crystal & functional & remark & result \\
\hline
gas-phase formation of AlH$_3$ and HF from AlH$_2$F and H$_2$ by protonolysis & CCSD(T)//ωB97X-D3(BJ) & - & molar reaction enthalpy Δ$_r$H at T = 298 K 178.4 kJ mol⁻¹ \\
abstraction SiH$_3$N(CH$_3$)$_2$(g) + Br(g) → SiH$_2$N(CH$_3$)$_2$(g) + HBr(g) & PW6B95-D3(BJ)//ωB97X-D3(BJ) & - & molar reaction enthalpy Δ$_r$H at T = 298 K 2.6 kJ mol⁻¹ \\
bimolecular gas-phase insertion step GeH$_2$ + SiH$_3$N(CH$_3$)$_2$ → CH$_3$N(CH$_3$)SiH$_2$GeH$_3$ & PW6B95-D3(BJ)//ωB97X-D3(BJ) & - & molar reaction enthalpy Δ$_r$H at T = 298 K -169.4 kJ mol⁻¹ \\
the gas-phase protolysis RhF6 + H2O2 → Rh(OOH)F5 + HF & PW6B95-D3(BJ)//ωB97X-D3(BJ) & the same calculation in ωB97M-V missed its lab check on transition metals' reaction enthalpies; spin-contaminated; a ground state's spin is unsure; a species has a lower, rearranged form & molar reaction enthalpy Δ$_r$H at T = 298 K -158.8 kJ mol⁻¹ \\
gas-phase formation of MoO$_2$FI and SiH$_2$FI from MoO$_2$F$_2$ and SiH$_2$I$_2$ via ligand exchange & r²SCAN-D4//ωB97X-D3(BJ) & not checked against measurements & molar reaction enthalpy Δ$_r$H at T = 298 K -51.5 kJ mol⁻¹ \\
gas-phase formation of WF$_3$I$_3$ and HF from WF$_4$I$_2$ and HI by protonolysis & r²SCAN-D4//ωB97X-D3(BJ) & the same calculation in ωB97M-V missed its lab check on transition metals' reaction enthalpies & molar reaction enthalpy Δ$_r$H at T = 298 K 56.7 kJ mol⁻¹ \\
gas-phase formation of SiCl$_2$I$_2$ and H$_2$ from SiHClI$_2$ and HCl by protonolysis & PBE0-D3(BJ)//ωB97X-D3(BJ) & - & molar reaction enthalpy Δ$_r$H at T = 298 K -72.5 kJ mol⁻¹ \\
gas-phase reaction CH2CCHNH2 → CH2CCH + NH2 & ωB97M(2)//PBE0-D3(BJ) & not checked against measurements & enthalpy change for the reaction at 298 K 327.1 kJ mol⁻¹ \\